Simulation summary

At the r2SCAN with HSE06 band edges level, a nitrogen vacancy (VN) in β-NaFeO2-type MgSiN2 (at (0.11, 0.16, 0.42), Wyckoff 4a) shows a transition level ε(0/-) measured from the VBM of 4.34 eV, a transition level ε(0/-) measured down from the CBM of 1.19 eV, a transition level ε(-/2-) measured from the VBM of 5.52 eV and a transition level ε(-/2-) measured down from the CBM of 0.01 eV.

At the HSE level, a lithium dopant on a cadmium site (LiCd) in orthorhombic ordered Cd0.75Zn0.25O in No. 31 (Wyckoff site 4b, x = 0.25, y = 0.33, z = 0.5) (remark: further charges may be stable) shows a transition level ε(+/-) measured from the VBM of 0.24 eV and a transition level ε(+/-) measured down from the CBM of 1.06 eV.

At the r2SCAN+rVV10 level, an orthorhombic SnBrCl(100) slab in No. 62 (terminated by Cl over Sn, from the bulk band edges) shows an E_vac − E_VBM of 6.20 eV.

At the r2SCAN+rVV10 with HSE06 band edges level, a phosphorus dopant on a sulfur site (PS) in rhombohedral KNdS2 in No. 166 (under the most favorable growth conditions for the defect) (remark: further charges may be stable) shows a formation energy with the Fermi level at midgap of 1.39 eV.

At the r²SCAN level, the (110) surface of CsCl-type CaPd in Pm-3m (ending in CaPd over CaPd) shows an average surface stress (fxx + fyy)/2 (positive in tension) of 1.3 N/m.

According to r2SCAN with HSE06 band edges, germanium on the nitrogen site (GeN) in monoclinic MgGeN2 in No. 8 (lattice site 2a (0.2 0 0.09), host decomposition products as atomic reservoirs) (remark: further charges may be stable) has a formation energy with the Fermi level at midgap of 4.38 eV.

At the r²SCAN level, the (10-12) surface of NiIrF6 in P-31c (ending in 2 F over 2 F) shows a local magnetic moment of the topmost Ni atoms of 1.62 μ_B and a local magnetic moment of the topmost Ir atoms of 0.52 μ_B.

According to r²SCAN, a neutral Er vacancy in ErNiC2 in Amm2 (Er-rich) has an unrelaxed E_form of 4.20 eV and a change in total magnetization ΔM (4f moments not counted) of 0.0 μ_B.